Calculated properties

| formula | symmetry | theory | remark | result |
|---|---|---|---|---|
| RbAgNdCl5 | C2/c | HSE06 | 4f levels left out | calculated direct band gap 4.78 eV |
| Cs3CdBr5 | I4/mcm | HSE06 | - | calculated energy band gap 4.35 eV |